DFT results

Crystal & Symmetry & Case & Method & Remark & Result \\
\hline
rhombohedral ScHfN$_2$ & R-3m & neutral vacancy on the Hf sublattice, 28-atom cell, from the pure elements & OFR2 & doubtful: it includes the strain energy of another functional's geometry & formation energy 3.52 eV \\
rhombohedral Cd$_7$S$_3$SeTe$_3$ & R3m & neutral vacancy on the Te sublattice (site 1 of 3), 42-atom cell & r²SCAN+D3(BJ) & - & computed largest gap near E$_F$ 0.210 eV; computed gap between the highest occupied and lowest unoccupied levels 0.210 eV \\
monoclinic Sb$_2$Se$_3$ & P2$_1$/m & P replacing Se (site 3 of 3), 1 in 24 & rev-vdW-DF2 & - & computed gap between the highest occupied and lowest unoccupied levels 0.000 eV \\
tetragonal CaNiCuSi$_2$ & I-4m2 & neutral vacancy on the Ca sublattice, 25-atom cell, from the pure elements & SevenNet-0 (machine-learned potential) & - & formation energy 2.91 eV \\